Computed values

gas-phase reaction TiF4 + H2S → TiF3(SH) + HF; transition-state theory on PBE0-D3(BJ) (remark: not checked against measurements; the saddle lies below the separated products; the barrier from the reactants' complex may be much higher); log10(k′/s⁻¹), with k′ the pseudo-first-order rate constant at 100 Pa co-reactant and 200 °C: -4.8; log10(k′/s⁻¹), with k′ the pseudo-first-order rate constant at 100 Pa co-reactant and 300 °C: -3.4; log10(k′/s⁻¹), with k′ the pseudo-first-order rate constant at 100 Pa co-reactant and 400 °C: -2.3
β-MoSi2 [P6222], O on Si's site; DFT-r2SCAN (remark: this charge state isn't settled; may be far off, from a poor partition); QTAIM charge of the O atom with the defect in the -2 charge state: -1.51 e; QTAIM charge of the O atom with the defect in the -4 charge state: -1.62 e
polar orthorhombic (Pca21) Hf0.5Zr0.5O2 with Sc on 6.25% of the cation sites and compensating vacancies on 1.56% of the O sites, (001) film at +2% biaxial strain, one quasi-random Hf15Zr15Sc2O63 cell, single domain, axis 1 the long one and 3 along the polarization as counted from fluorite; DFT-r2SCAN (remark: not checked against measurements); stress-form piezoelectric constant (e33): -1.88 C m⁻²; stress-form piezoelectric constant (e31): -3.07 C m⁻²; stress-form piezoelectric constant (e32): -1.89 C m⁻²; stress-form piezoelectric constant (e15): -0.59 C m⁻²; stress-form piezoelectric constant (e24): 0.44 C m⁻²
ZrF4 adsorbed on hydroxylated α-Al2O3(0001) with 15.3 × 10¹⁴ bridging OH per cm², 0.73 intact molecules per nm²; r²SCAN+rVV10; surface deformation energy: 1.06 eV; adsorbate distortion energy: 1.56 eV; interaction energy (E_int) of the distorted fragments, adsorbate and surface: -5.02 eV; non-local van der Waals contribution to the adsorption energy: -0.37 eV; change in zero-point energy upon adsorption: 0.04 eV; top harmonic vibrational wavenumber of the adsorbate: 647 cm⁻¹
the reaction MoCl5* + SiH3* → MoCl4* + SiH3Cl* on Mo(110); harmonic transition-state theory on rev-vdW-DF2 (remark: this method missed its lab check on barriers; only an estimate, as no saddle converged; further bonds break past the saddle); log10 of the forward rate constant in s⁻¹ at 200 °C, per site at unit coverages: 5.9; log10 of the forward rate constant in s⁻¹ at 300 °C, per site at unit coverages: 7.0; log10 of the forward rate constant in s⁻¹ at 400 °C, per site at unit coverages: 7.8; log10 of the reverse rate constant in s⁻¹ at 300 °C, per site at unit coverages: 3.7
B-Ta2O5, platinum in an interstitial position (Pt_i); DD-RSH-CAM (remark: a lower state may be missing; spin-orbit coupling matters here, and is left out; less sure for a partly filled d or f shell; a charge may not be stable; the carriers may be the host's own; this method missed its lab check); (5+/4+) thermodynamic transition level above the valence band edge: 1.02 eV; (5+/4+) thermodynamic transition level below the conduction band edge: 4.63 eV
Ga2O3 (amorphous), Ga atom (bonded to 4 O; 3.61 Å from the defect) at interstitial H (charge +1; as a hydroxyl; nearest metals Ga at 2.4 Å, Ga at 2.5 Å, Ga at 2.5 Å, Ga at 2.7 Å and Ga at 2.8 Å); HSE06 on r²SCAN geometries (remark: such values missed their lab check; a learned potential made the glass); C_Q(⁷¹Ga): -29.7 MHz
Ge(110) surface with H termination, reaction SiH2Cl2(g) + H* → SiH2Cl* + HCl(g) (exchange with a surface group; the two bonds swap partners) at a surface Ge atom, slab model with a 1.36 nm² lateral cell; RPBE//r²SCAN+rVV10 (remark: not checked against measurements); energy barrier measured from the adsorbed state: 2.36 eV; apparent activation energy (TS relative to the separated reactants): 2.50 eV; reverse barrier from the adsorbed products: 1.61 eV; energetic span of the reaction path, desorption included (largest rise from any state to a later one): 2.50 eV
HfCp(NMe2)3 adsorbed on bare Ta(110), 0.81 intact molecules per nm²; r²SCAN+rVV10; net QTAIM charge of the adsorbate: -0.76 e; work function change upon adsorption: -1.88 eV
polar orthorhombic (Pca21) Hf0.5Zr0.5O2 with uncompensated vacancies on 4.69% of the O sites, stress-free, one quasi-random Hf16Zr16O61 cell, single domain, axis 1 the long one and 3 along the polarization as counted from fluorite; DFT (LDA) (remark: not checked against measurements); stress-form piezoelectric constant (e33): -2.17 C m⁻²; stress-form piezoelectric constant (e31): -1.05 C m⁻²; stress-form piezoelectric constant (e32): -1.44 C m⁻²; stress-form piezoelectric constant (e15): -0.14 C m⁻²; stress-form piezoelectric constant (e24): 0.73 C m⁻²
ZB InP, silicon in an interstitial position (Si_i), +2 charge state, 1 × 10²⁰ defects per cm³, excluding phonon scattering by free carriers; PBEsol (partly with r²SCAN force constants) + T-matrix and Boltzmann transport (remark: the same calculation in r2SCAN missed its lab check on dopants that give free carriers; the defect's scattering is probably a little low); κ_lat(200 K): 32.1 W/(m K); κ_lat(400 K): 17.1 W/(m K); κ_lat(600 K): 11.6 W/(m K)
OH-terminated anatase TiO2(001) (4.7 terminal OH nm⁻²), surface O atom (bonded to H and Ti, and to Ti of the adsorbate; 0.4 Å above the adsorbate-free surface's top heavy atom) beside the adsorbed product of the step O-H* + TiCl4 → O-TiCl3* + HCl, adsorbate coverage of 0.78 per nm²; r²SCAN on r²SCAN+rVV10 geometries (remark: the real surface's full reconstruction is left out; the product may have lower forms); initial-state Bader charge of O (no core hole): -1.25 e; O Bader charge (core-hole state, incl. hole charge): -0.79 e
alpha-quartz SiO2, potassium in an interstitial position (K_i), most stable geometry for each charge state; DFT-r2SCAN (remark: a doubtful state; depends on the cell's size; not checked against measurements); lowest diagonal component of the elastic dipole tensor in its principal axes, for charge state -1 and a Fermi level at the valence band edge (positive if it swells the crystal): 7.2 eV; elastic dipole P_mid (intermediate eigenvalue, positive for outward expansion of the crystal), charge -1, EF = VBM: 11.0 eV; P_max(q = -1, EF = E_VBM), largest eigenvalue of the elastic dipole tensor (positive = expansion): 20.8 eV
amorphous HfO2 film surface with an areal OH density of 6.7/nm², Mo(CO)6 adsorbed, 1.19 nm² of surface per supercell; r²SCAN+rVV10 (remark: one patch of a glass that a learned potential made); adsorption-induced dipole moment per cell, positive if its positive end points away from the surface: 0.02 e Å; ZPE correction to the adsorption energy: 0.02 eV; harmonic ΔS of adsorption at 250 °C and 1 bar: -171 J/(mol K)
interstitial H at the coincidence interface of tetragonal MoSi2(110) with Ru(0001), 1.24 nm² of interface per solute atom, supercell with 7:19 surface cells, rotation angle 4.2°, in-plane strains in Ru of 1.6% and 1.3%; DFT-PBEsol (remark: the same calculation in r2SCAN missed its lab check; an idealized interface, with no sites tried inside the Ru; the conductor would break within itself first); solute-induced change in the work of separation per solute atom in the Rice-Wang model, solute on the MoSi2 side after fracture (negative = embrittling): -0.44 eV
cleavage of fluorine from surface-bound CH3F, with CH3 and F both staying adsorbed, on NiSi2(111) terminated by silicon; harmonic transition-state theory on RPBE//rev-vdW-DF2 (remark: a structure isn't fully relaxed); lg(k_fwd/s⁻¹) at 200 °C: 4.0; lg(k_fwd/s⁻¹) at 300 °C: 5.4; lg(k_fwd/s⁻¹) at 400 °C: 6.4; log10 of the reverse rate constant in s⁻¹ at 300 °C, per site at unit coverages: -14.9; log10 of the reactive sticking probability at 300 °C: -9.1
H_i in a-InGaZnO4 (quench rate 3 K/ps), structure 3, 168 atoms per cell; DFT-r2SCAN (remark: a learned potential made the glass; not checked against measurements; the RPA puts such levels lower in energy); level depth EC − ε(+1/-1) with each charge at its own most stable site (charge -1 limited to the hydride form): -1.07 eV
the reaction MoO(NH2)* → MoO* + NH2* on Mo/N-terminated β-Mo2N(001); r²SCAN+rVV10//rev-vdW-DF2 (remark: the same calculation in rev-vdW-DF2 missed its lab check); forward activation barrier from the adsorbed reactant: 1.42 eV
aqueous-phase Si-H cleavage reaction between HF and the Si(GeH3)(OH)2-H cluster representing SiGe, microsolvated by 3 extra waters, 1 mol/L etchant, associative route, not the most favorable path found; r²SCAN-D4/SMD//B3LYP-D4 (remark: this method missed its lab check; a structure keeps a stray imaginary mode); Gibbs free energy barrier at 25 °C (largest rise from the reactants or any preceding minimum): 51.1 kJ mol⁻¹
decomposition of Al(N(CH3)2)2* to Al(N(CH3)2)* and N(CH3)2* on the Al/Ir-terminated (110) surface of IrAl; r²SCAN+rVV10//rev-vdW-DF2 (remark: the same calculation in rev-vdW-DF2 missed its lab check); forward activation barrier from the adsorbed reactant: 0.93 eV
Ir atom dissolved interstitially in amorphous Ta4N, initial guess: largest voids, structure relaxed, mean across sites; RPBE on r²SCAN geometries (remark: the same calculation in r2SCAN missed its lab check; a learned potential made the glass; other atoms move most in some hops; single hops understate the barrier to diffusion); lowest barrier for a single hop: 2.11 eV; solution energy at the saddle point of the lowest-barrier hop, relative to bulk Ir: 0.85 eV
amorphous indium zinc oxide with an atomic In:Zn ratio of 1:3, In atom (bonded to 5 O at 2.03 to 2.26 Å), undefected host, quenched structure no. 3; DFT-r2SCAN (remark: such values missed their lab check, which had only other elements; a learned potential made the glass); C_Q (e²qQ/h) of ¹¹⁵In: -287 MHz; electric field gradient asymmetry parameter: 0.62
rutile TiO2 with 2 Al for Ti and 1 O vacancy in 8 formula units, lowest arrangement found, (110) film at +2% biaxial strain, space group Cm, the ideal rutile cell's axes a ≤ b; DFT (LDA) (remark: the same calculation in r2SCAN+rVV10 missed its lab check; the cell is polar, so this may be a frozen ferroelectric's response; r2SCAN+rVV10 missed a lab check of how strain shifts anatase's soft mode; undoped rutile TiO2 comes out much too soft); soft-mode frequency along the a axis: 113 cm⁻¹; soft-mode frequency ωs in the b direction: 113 cm⁻¹; soft-mode frequency (E ∥ c): 127 cm⁻¹; relative contribution of the soft mode to the lattice dielectric constant along a: 0.25; b-axis soft-mode contribution normalized to the b-axis ionic dielectric constant: 0.25; soft-mode fraction of the ionic dielectric constant along c: 0.76
amorphous phase of Al2SiO5, one H2O molecule, in the ring of 6 Al, 3 Si and 9 O forming one cell's limiting constriction, whose centre lies 1.45 Å from the nearest atom of the undistorted network, shortest contact 1.65 Å for H···O; r²SCAN+rVV10 (remark: not checked against measurements; a learned potential made the glass; bonds of the glass change; for the intact gas, which may also react with the glass; one of the path's saddles is unconfirmed, so the barrier may be too low; a lower path may be missing); energy barrier for permeation from the gas phase to the highest saddle point on the most favourable path through the glass: 0.81 eV; percolation barrier for diffusion through the glass, measured from the deepest site: 2.07 eV; zero-point energy (ZPE) correction to the energy barrier for permeation: 0.12 eV
cubic Cu [Fm-3m], interstitial O-O pair, supercell, N_sites = 108; RPBE on rescaled r²SCAN geometries (remark: not checked against measurements); binding energy of the lowest-energy configuration found (positive = attractive): 0.274 eV
w-GaN:Gd with Gd at 16.7% of cation sites, (0001) film, in-plane biaxial strain +3%, a single quasi-random Ga40Gd8N48 configuration; r²SCAN+rVV10 (remark: not checked against measurements); vL along c at constant D: 6.62 km s⁻¹
the aqueous cleavage of the Ta-O bond of TaO(OH)2-OTaO(OH)2 (a cluster model of Ta2O5) by HF, 3 further explicit waters, etchant at 1 mol/L, a path on which the metal first binds the new group; PBE0-D3(BJ)/SMD//B3LYP-D4 (remark: this method missed its lab check; the metal has fewer neighbors than in many solids, so may react far more easily than its film; the metal may hold too few waters; ωB97M-V's barriers on metals are below measured ones; forms with a further bridge, which can be much lower, were left out); Gibbs free energy barrier at 25 °C (largest rise from the reactants or any preceding minimum): 82.4 kJ mol⁻¹; lg(k/s⁻¹) per bond from Eyring theory at 25 °C and c(etchant) = 1 mol/L: -1.6
rutile TiO2 supercell (8 formula units) with 4 Al and 4 Ta substituting for Ti atoms, most stable configuration found, cell and ions fully relaxed, P-421m symmetry; DFT-PBEsol (remark: not checked against measurements); lowest zone-center optical phonon frequency of the 24-atom cell without LO-TO splitting: 57 cm⁻¹; ω_max(Γ) (optical modes, 24-atom cell, no LO-TO splitting): 872 cm⁻¹
initially bare TiN(100), after adsorbing 1.4 O per nm², removal of one surface atom as NO(g), 0.71 nm² cell; RPBE//r²SCAN+rVV10 (remark: not checked against measurements; a rebuilt layer, which a real surface needn't reach; an upper bound); minimum removal energy over the sites sampled, any ligands coming from the surface: 6.14 eV
InAl7N8 [Cm], Hf on Al's site, an ordered alloy, on the 4b site with 4 N neighbours at a mean 1.89 Å, with the pure elements as reservoirs; rev-vdW-DF2 with HSE06 band edges (remark: a lower state may be missing; not checked against measurements); defect formation enthalpy with the Fermi energy at midgap: 0.31 eV; favored charge state for the Fermi level at the gap center: 1 e
amorphous gallium zinc oxide with an atomic Ga:Zn ratio of 5:1, O atom (bonded to 2 Ga and 1 Zn at 1.85 to 2.08 Å), undefected host, quenched structure no. 2; LAK on r²SCAN geometries (remark: such values missed their lab check; a learned potential made the glass); C_Q(¹⁷O): 5.33 MHz
epitaxial Au strained to the in-plane lattice of Nb(100), 1 monolayer; r²SCAN+rVV10; surface work function: 4.92 eV; minimum interatomic distance between the first monolayer and substrate Nb: 2.82 angstrom; Bader atomic charge averaged over the first layer: -0.72 e; unsigned Hirshfeld spin moment per atom in the outermost layer: 0.00 μ_B; d-band center of the topmost atomic layer (EF = 0): -4.30 eV